Compound; Space group; Case; Theory; Result
In₅P₃Sb₂ (100); Imm2, No. 44; slab thickness = 8.6 Å; PBEsol+D3(BJ); electron affinity 3.71 eV
HfTa₂NbC₄; Cmmm, No. 65; substitutional Zr impurity at the Ta site, 12.5% Zr doping; DFT (PBE); DOS within ~0.4 eV of E_F 0.306 states/eV per atom
Hg₅S₃Se₂; R3m, No. 160; -; DFT-LDA; theoretical energy band gap 0.00 eV
GaAl₂N₃; Cm, No. 8; neutral vacancy on the N sublattice (site 3 of 6), 36-atom supercell; DFT (r2SCAN); "net spin magnetization integrated over the cell 0.999 μ_B; highest spin moment of any atom 0.199 μ_B"